According to RPBE ΔSCF on r2SCAN+rVV10 geometries, a surface Pd atom (bonded to 9 Pd, and to C of the adsorbate; 0.1 Å above the adsorbate-free surface's top heavy atom) beside intact adsorbed acetylacetone (enol) on clean Pd(111) (adsorption density 0.95 nm⁻²) (remark: its lab check passed, but had no case like this) has a Pd 3d5/2 binding energy (referenced to the Fermi level, calibrated to one measured line) of 335.42 eV and an E_B(Pd 3d5/2) − E_B(substrate Pd 3d5/2) of 0.34 eV.